Crystal & Symmetry & System & Method & Result & measured \\
\hline
TiMnPd6 & P4/mmm & - & LDA & net magnetic moment μ 0.52 μB/atom & - \\
CsBaP & P4/nmm & - & HSE06 & crystallographic density D_x 3.862 g cm⁻³; mean nearest-neighbour distance 3.293 Å; unit-cell parameter a 5.633 Å; c lattice constant 8.160 Å; mean bond length between the Ba site and its 4 nearest neighbours 3.210 Å & - \\
AgRuW2 & P4/mmm, No. 123 & - & PBEsol & electronic density of states near the Fermi level (within about 0.2 eV) 0.603 states/eV per atom; avg. Fermi velocity v_F 4.642 10⁵ m/s; modulus of rigidity (Hill average) 126.1 GPa; Young's modulus (Voigt–Reuss–Hill average) 329.4 GPa; elastic constant C11 374.0 GPa; elastic constant C12 276.6 GPa & - \\
A15 Nb3Sn & Pm-3n & +1% biaxial strain in the (001) plane & r2SCAN & crystallographic density D_x 8.791 g cm⁻³; mean nearest-neighbour distance 2.694 Å; shortest Nb nearest-neighbour distance 2.601 Å; distance from Nb to its farthest first-shell neighbor 3.283 Å; lattice strain perpendicular to the (001) planes -1.276 % & unstrained Nb3Sn (Cr3Si type, Pm-3n): density 8.92 g/cm³ (from X-ray cell, X-ray density) \\